{"compound": "CdHg₄Se₅", "space_group": "Imm2", "method": "DFT (LDA)", "remark": "doubtful: it includes the strain energy of another functional's geometry", "ΔH_f [eV per atom]": -0.2}
{"compound": "InAlPSb", "space_group": "Pmm2", "method": "PET-OMAD-S (machine-learned potential)", "ΔH_f [eV per atom]": -0.2}
{"compound": "HfZrV₂Si₂", "space_group": "I4mm", "method": "vdW-DF-cx", "remark": "doubtful: it includes the strain energy of another functional's geometry", "ΔH_f [eV per atom]": -0.8}
{"compound": "TiGe", "space_group": "P213", "method": "DFT-r2SCAN", "ΔH_f [eV per atom]": -0.5}
{"compound": "KCd₂AlS₄", "space_group": "I4̄2m", "method": "PET-OMat-S+D3(BJ) (machine-learned potential)", "ΔH_f [eV per atom]": -1.0}
{"compound": "BSiAsN4", "space_group": "R3", "method": "DFT-HSE06", "remark": "doubtful", "ΔH_f [eV per atom]": -0.5}
{"compound": "InGa₂Bi₃", "space_group": "I4̄m2", "method": "BLYP", "ΔH_f [eV per atom]": -0.1}
{"compound": "MgCdHg₂S₄", "space_group": "P3m1", "method": "PET-OMAD-S+D3(BJ) (machine-learned potential)", "ΔH_f [eV per atom]": -0.7}
{"compound": "YScO₃", "space_group": "Imma", "method": "r2SCAN+D3(BJ)", "ΔH_f [eV per atom]": -3.9}
{"compound": "Ni₂InSn", "space_group": "P4/mmm", "method": "SCAN", "remark": "doubtful: it includes the strain energy of another functional's geometry", "ΔH_f [eV per atom]": 0.0}
{"compound": "Ta2Al", "space_group": "I4/mmm", "method": "PET-MAD-S 1.6 (machine-learned potential)", "ΔH_f [eV per atom]": -0.1, "lab value": "Ta2Al (P42/mnm): formation enthalpy -34.2 kJ/mol (298 K, Knudsen effusion mass spectrometry)"}
{"compound": "Ag₂CdSiSe₃Te", "space_group": "Cm", "method": "SOGGA", "ΔH_f [eV per atom]": -0.2}
{"compound": "AgCuMgSnTe₄", "space_group": "I4̄", "method": "MACE-MPA-0 (machine-learned potential)", "ΔH_f [eV per atom]": -0.3}
{"compound": "KAu₂SbSe₄", "space_group": "I4̄2m", "method": "PET-OMat-S (machine-learned potential)", "ΔH_f [eV per atom]": -0.3}
{"compound": "RuIr₃", "space_group": "Pmmm", "method": "RPA@r2SCAN", "ΔH_f [eV per atom]": 0.0}
{"compound": "KAgZn₃O₄", "space_group": "Cm", "method": "r2SCAN+D4", "remark": "doubtful: it includes the strain energy of another functional's geometry", "ΔH_f [eV per atom]": -1.3}
{"compound": "Zr₃Cu₂NiGa₃", "space_group": "P6̄2m", "method": "PET-OMat-S (machine-learned potential)", "ΔH_f [eV per atom]": -0.5}
{"compound": "ZrMoTiTe₆", "space_group": "R3", "method": "vdW-DF-cx", "remark": "doubtful: it includes the strain energy of another functional's geometry", "ΔH_f [eV per atom]": -0.5}
{"compound": "ReFe2In", "space_group": "Fm-3m", "method": "DFT (LDA)", "ΔH_f [eV per atom]": 0.3}
{"compound": "Mg₂AuIn", "space_group": "P4/mmm", "method": "DFT-PBEsol", "ΔH_f [eV per atom]": -0.3}
{"compound": "ZrAlC", "space_group": "P4/nmm", "method": "DFT-r2SCAN", "ΔH_f [eV per atom]": -0.7}
{"compound": "ScGe₂BiSe₅", "space_group": "P3m1", "method": "DFT-HSE06", "remark": "doubtful: it includes the strain energy of another functional's geometry", "ΔH_f [eV per atom]": -0.7}
{"compound": "Be₂HgZnS₄", "space_group": "P3m1", "method": "r2SCAN+D4", "remark": "doubtful: it includes the strain energy of another functional's geometry", "ΔH_f [eV per atom]": -0.8}
{"compound": "HgCdTe2", "space_group": "Pmc21", "method": "optB88-vdW", "remark": "doubtful: it includes the strain energy of another functional's geometry", "ΔH_f [eV per atom]": -0.2}
{"compound": "La5YAu4Hg2", "space_group": "I4mm", "method": "DFT-PBEsol", "ΔH_f [eV per atom]": -0.7}
{"compound": "Co₄HfNbSi₄", "space_group": "Cmmm", "method": "r2SCAN+rVV10", "ΔH_f [eV per atom]": -0.6}
{"compound": "In₄AlAs₃Sb₂", "space_group": "R3m", "method": "MACE-MPA-0 (machine-learned potential)", "ΔH_f [eV per atom]": -0.2}
{"compound": "CsCd2BO3Cl2", "space_group": "R32", "method": "DFT-r2SCAN", "ΔH_f [eV per atom]": -1.9}
{"compound": "Cd₂SnGeP₄", "space_group": "I4̄", "method": "MACE-MPA-0+D3(BJ) (machine-learned potential)", "ΔH_f [eV per atom]": -0.1}
{"compound": "Mg₂Pd", "space_group": "I4/mcm", "method": "DFT-HSE06", "remark": "doubtful: it includes the strain energy of another functional's geometry", "ΔH_f [eV per atom]": -0.6}
{"compound": "Li₄SrAs₂", "space_group": "R3̄m", "method": "MACE-MPA-0 (machine-learned potential)", "ΔH_f [eV per atom]": -0.9}
{"compound": "Hf₃TiRh₂", "space_group": "P4mm", "method": "DFT-r2SCAN", "ΔH_f [eV per atom]": -0.6}